Calculated properties

compound, space group, case, functional, remark, result
ScBi2O4Cl, P4/mmm, -, DFT (PBEsol), -, cell volume per atom 15.4 Å³/atom
TaIrCuIn, "F-43m, No. 216", -, optPBE-vdW, -, formation energy per atom -0.16 eV atom⁻¹
NbMoSe5, "P21/m, No. 11", constrained to the NbCrSe5 lattice, DFT-LDA, -, average DOS within approximately ±0.4 eV of the Fermi level 0.292 states/eV per atom
MoFe3B4, "Pm, No. 6", -, RPA@PBEsol, doubtful: it includes the strain energy of another functional's geometry, formation energy per atom -0.29 eV atom⁻¹